Q: What does rVV10 give for CsCl-type PdIn?
A: The cell parameter a is 3.333 Å.
In experiments on it, a = 3.25 Å (B2).